Simulation summary

[DFT (LDA)] orthorhombic Sc6Zn5Sn intermetallic [Cmmm, No. 65], (010) facet, 14.2 Å thin film: calculated energy gap = 0.0 eV
[DFT-HSE06] tetragonal SrSe3 (strontium selenide) [P-421m, No. 113]: mean atomic volume = 26 Å³ per atom
[DFT-r2SCAN] monoclinic AsIn3P2 [C2, No. 5]: a-axis length = 13.36 Å, lattice parameter b = 5.970 Å, unit-cell parameter c = 8.451 Å
[DFT-r2SCAN] (11-20)-oriented hexagonal AuC2Hf4P surface [P-6m2, No. 187], 5.0 Å thin film: work function = 3.7 eV
[MS-B86bl] Mn2Ge [P63/mmc]: net magnetic moment μ = 1.4 μ_B/atom
[DFT (LDA)] cubic RhPtSi (rhodium platinum silicide) [F-43m, No. 216], Zn_Pt center, 1-in-8 replacement: ΔE_sub = 1.0 eV
[r2SCAN+SOC] orthorhombic Ti3Ru4Al intermetallic [Pmmm, No. 47]: electronic DOS in a window of about ±0.4 eV centered on the Fermi energy = 0.387 states/eV per atom
[DFT-HSE06] hexagonal Sc3Pd2In3 intermetallic [P-62m, No. 189], Zn_In center, 1-in-9 replacement: ΔE_sub = 0.4 eV
[mBEEF] CeOsSi3 [I4mm], (100) surface, 6.2 Å film: calculated energy gap = 0.0 eV
[r2SCAN+rVV10] orthorhombic S3SeSnV [Ima2, No. 46]: electronic DOS in a window of about ±0.4 eV centered on the Fermi energy = 0.459 states/eV per atom, DOS spin polarization near EF = 66.85 %, largest single-site spin moment (m_max) = 1.258 μ_B
[MVS] trigonal AgCuAl4 intermetallic [P3m1, No. 156], (11-20) facet, 8.5 Å thin film (remark: doubtful): electronic DOS in a window of about ±0.2 eV centered on the Fermi energy = 0.272 states/eV per atom
[PBEsol+SOC] trigonal sodium hexafluoroiridate(IV) [P-31m, No. 162], Vac_Na^{×} center, 27-atom simulation cell (remark: doubtful: the moment doesn't fit the electron count, so bands are partly filled on this k-mesh): total spin magnetic moment of the cell = 1.701 μ_B, largest single-site spin moment (m_max) = 0.383 μ_B, maximum absolute m_orb over all atomic sites = 0.314 μ_B
[DFT-PBEsol] LiMnBO3 [P-6], Pd substituting for Li, 1 in 6 (remark: not the ground state): calculated largest gap near EF = 0.964 eV, calculated occupied-unoccupied gap = 0.192 eV
[r2SCAN+SOC] (100)-oriented monoclinic GeSc5Se5 surface [C2/m, No. 12], 17.1 Å thin film (remark: doubtful: it includes the strain energy of another functional's geometry): surface energy γ = 1.3 J m⁻²
[DD-RSH-CAM] monoclinic ordered Cs0.5Rb1.5CuP [Pm, No. 6], K_Cs center, 1-in-4 replacement: calculated largest gap near EF = 2.320 eV, calculated occupied-unoccupied gap = 2.320 eV
[SCAN+rVV10] tetragonal BaAuNiSn2 intermetallic [P4/nmm, No. 129], (100) facet, 9.4 Å thin film (remark: doubtful): electronic DOS in a window of about ±0.2 eV centered on the Fermi energy = 0.703 states/eV per atom
[DFT-r2SCAN] (100)-oriented tetragonal GeLi2S4Sr surface [I-42m, No. 121], 16.3 Å thin film: ionization energy = 6.7 eV
[PBEsol+DMFT] triclinic strontium pyrovanadate [P-1, No. 2], Va_O^{×} center (site 1 of 7), 44-atom simulation cell: largest local d moment surviving at long times in the paramagnet = 0.941 μ_B, max. d-shell μ_inst = 1.608 μ_B
[vdW-DF3-opt1] rhombohedral Cd2O6SbY [R3, No. 146]: calculated largest gap near EF = 1.835 eV, calculated occupied-unoccupied gap = 1.835 eV
[PET-OMat-S (machine-learned potential)] monoclinic ordered In2Al2.5Ga0.5As4Bi [C2, No. 5]: formation enthalpy = -0.2 eV per atom
[DFT-r2SCAN] Hf4CoAg [P4/mmm]: net magnetic moment μ = 0.2 μ_B/atom
[DFT-PBEsol] CePtAl4Ge2 [R-3m], neutral Ce-on-Al antisite (4-fold site), 32-atom cell: mean radial displacement of the defect's first coordination shell (positive outward) = 0.178 Å, maximum host-atom displacement = 0.218 Å
[WC] monoclinic Pt2Pd4In intermetallic [C2/m, No. 12], (001) facet, 12.5 Å thin film (remark: doubtful: it includes the strain energy of another functional's geometry): surface energy γ = 2.4 J m⁻²
[DFT-HSE06] InBi [P4/nmm], P substituting for In, 1 in 16: electronic DOS in a window of about ±0.4 eV centered on the Fermi energy = 0.286 states/eV per atom
[vdW-DF2] tetragonal Zr2Ti3VC6 (zirconium titanium vanadium carbide) [P4/mmm, No. 123], Ta_Zr center, 1-in-8 replacement: electronic DOS in a window of about ±0.4 eV centered on the Fermi energy = 0.305 states/eV per atom
[DFT-HSE06] (100)-oriented triclinic FrGaSSe surface [P-1, No. 2], 5.5 Å thin film: ionization energy = 5.4 eV
[DFT-PBEsol] trigonal potassium indium tungstate [P-3m1, No. 164], H_i^{×} center, 36-atom simulation cell: total spin magnetic moment of the cell = 1 μ_B
[PBEsol+SOC] tetragonal W2FeB2 (tungsten iron boride) [P4/mbm, No. 127]: electronic DOS in a window of about ±0.4 eV centered on the Fermi energy = 0.522 states/eV per atom, largest single-site spin moment (m_max) = 1.528 μ_B, maximum absolute m_orb over all atomic sites = 0.109 μ_B
[DFT-r2SCAN] monoclinic Hg7Se3Te4 [Cm, No. 8], Vac_Se^{×} center (site 1 of 3), 42-atom simulation cell: mean radial displacement of the defect's first coordination shell (positive outward) = -0.016 Å, maximum host-atom displacement = 2.132 Å
[DFT-r2SCAN] orthorhombic TiPtSi2 (titanium platinum silicide) [Pmn21, No. 31], (010) facet, 5.6 Å thin film: electronic DOS in a window of about ±0.2 eV centered on the Fermi energy = 0.656 states/eV per atom
[r2SCAN+SOC] tetragonal Nb2VAu2 intermetallic [I4/mmm, No. 139], (001) facet, 7.6 Å thin film: work function = 4.9 eV
[DFT-HSE06] tetragonal CaIn2Ga2 intermetallic [I4/mmm, No. 139]: electronic DOS in a window of about ±0.2 eV centered on the Fermi energy = 0.224 states/eV per atom